* MnSr2TeO6 [I4/m]: DFT (PBE) magnetic moment 0.50 μB/atom
* Sn4Cu [Ccce], (001) biaxial strain, ε = -1%: DFT (PBE) (remark: doubtful) density of states within about 0.2 eV of the Fermi level 0.428 states/eV per atom